We ran r2SCAN+U shifted to the HSE06 gap on SrFe3O(PO4)3 (P21/m) and found that its static index of refraction (electronic only) is 1.81, its high-frequency dielectric constant is 3.28, its refractive index at a wavelength of 589 nm is 1.87, its optical anisotropy Δn in the long-wavelength limit is 0.035, its Δn(589 nm) is 0.046 and its constringence is 19. When orthorhombic BaYGa3O7 (Cmm2) is calculated with r2SCAN meta-GGA, the calculated volume deformation potential of the minimum direct band gap is -2.49 eV and the K is 101 GPa. We ran r2SCAN meta-GGA on hexagonal MnAl2Si (P6_3/mmc) and found that its N(E_F) is 0.30 per eV per atom. We ran r2SCAN+rVV10 on monoclinic Lu2BiGaS6 (P2_1/m) and found that its formation energy from the elements is -1.47 eV/atom. We ran r2SCAN meta-GGA on trigonal Np2Se (P-3m1) and found that its total magnetic moment per atom is 0.00 μB per atom. When trigonal Bi4InTe7 (P-3m1) is calculated with r2SCAN+rVV10 (remark: metallic, and in good metals electrons carry most of the heat), the Pugh's ratio B/G is 1.96, the longitudinal elastic wave velocity (v_l) is 2.66 km s⁻¹, the S-wave velocity V_S is 1.47 km s⁻¹, the mean sound speed is 1.63 km s⁻¹, the Debye temperature is 150 K and the κ_min is 0.30 W/m-K. We ran r2SCAN+rVV10 on rock-salt SnSe (Fm-3m) and found that its N(E_F) is 0.013 per eV per atom. We ran r2SCAN+rVV10 on monoclinic RbCoNpS3 (P2_1/m) and found that its conduction-band effective mass along the [101] axis is 1.1 m_e, its m_e*[010] is 17 m_e and its conduction-band effective mass along the [10−1] axis is 36 m_e. We ran r2SCAN meta-GGA on orthorhombic Li2GeSiS4 (Pmn2_1) and found that its E(VB) − E(VB−1) is 0.00 eV. When Li2FeGaO4 (P2/m) is calculated with r2SCAN+U, the atomic volume is 9.0 A^3/atom. We ran r2SCAN meta-GGA on orthorhombic Zr2O(AsO4)2 (Cmce) and found that its effective mass of electrons is 1.40 m_e. We ran r2SCAN+U+rVV10 on monoclinic Cs3CoCl7 (P2_1/c) and found that its total magnetic moment per atom is 0.09 μB per atom. We ran r2SCAN meta-GGA on rhombohedral Ti2V3Mn (R-3m) and found that its number of electrons in occupied 3d states per Ti atom is 2.9, its occupied Ti 3d band center relative to the Fermi level is -1.03 eV, its number of electrons in occupied 3d states per V atom is 4.0, its occupied V 3d band center relative to the Fermi level is -1.34 eV, its number of electrons in occupied 3d states per Mn atom is 6.0 and its occupied Mn 3d band center relative to the Fermi level is -1.56 eV. When Tl2SrFeCl6 (P21/c) is calculated with r2SCAN+U+rVV10, the calculated band gap is 3.15 eV. When Na2LiPuI6 (R3) is calculated with r2SCAN+rVV10, the size of the spin moment per plutonium atom with spin-orbit interaction included is 4.75 μB and the total m_s (with SOC) is 4.87 μB per formula unit. We ran r2SCAN meta-GGA on Sr6CuAu (P-31c) and found that its principal component of the electric field gradient at the strontium site is -4.67 ×10²¹ V/m², its asymmetry parameter of the electric field gradient at Sr is 0.34, its magnitude of e²qQ/h at the Sr site is 34.4 MHz, its highest-frequency Sr NQR line is 5.68 MHz, its principal component of the electric field gradient at the copper site is 0.36 ×10²¹ V/m² and its asymmetry parameter of the electric field gradient at Cu is 0.00. We ran r2SCAN meta-GGA on tetragonal KNaPrNbO5 (P4/nmm) and found that its n-type DOS effective mass is 0.88 m_e, its conduction band effective density of states N_c at 300 K is 2.1e+19 per cm³, its energy separation to the next conduction band is 0.44 eV, its hole effective mass is 2.0 m_e, its valence-band density-of-states effective mass is 3.4 m_e and its valence-band effective DOS at 300 K is 1.6e+20 per cm³. We ran r2SCAN meta-GGA on tetragonal Ca3ZnIn12 (P4/mmm) and found that its N(E_F) is 0.38 per eV per atom. We ran r2SCAN meta-GGA on orthorhombic Sr4GaSi3 (Pmm2) and found that its G is 32.8 GPa, its E is 78.4 GPa, its Poisson ratio (ν) is 0.20, its density is 3.66 g/cc, its K is 42.7 GPa and its universal anisotropic index is 0.16. When rhombohedral Rb3CeNp3S8 (R-3m) is calculated with HSE06 hybrid DFT, the calculated energy gap for one spin direction is 3.60 eV. We ran r2SCAN meta-GGA on tetragonal ZnIrNbO6 (P4_2nm) and found that its energy above hull (E_hull) is 80 meV atom⁻¹, its energy of cohesion is 5.32 eV/atom, its density is 7.40 g/cc, its formation energy E_f calculated with spin–orbit coupling (SOC) is -1.769 eV/atom and its E_coh (SOC) is 5.24 eV/atom. When triclinic C19H25NO8 (P1) is calculated with HSE06 hybrid DFT, the calculated minimum vertical gap between the valence and conduction bands is 4.35 eV and the calculated E_g^SOC is 4.33 eV. We ran r2SCAN meta-GGA on orthorhombic Ca8Zn2Al (Immm) and found that its ρλ along the worst axis is 63.8 ×10⁻¹⁶ Ω m². When hexagonal Y3Mg3PdPt2 (P-62m) is calculated with r2SCAN meta-GGA, the formation energy from the elements is -0.91 eV/atom.